compound & theory & length of the Ni-As bond to the dissociating ligand before dissociation [angstrom] & total Mayer-Wiberg bond order to the leaving ligand & relaxed force constant (1/compliance constant) of the scissile bond [N/m] & Σq_Bader over the atoms of the leaving ligand, reactant state [e] & non-ZPE-corrected dissociation energy to fragments in their unrelaxed geometries [kJ/mol] \\
\hline
the gas-phase reaction NiCl2(AsH3) → NiCl2 + AsH3 & PBE0-D3(BJ) & 2.432 & 0.40 & 74 & 0.24 & 90 \\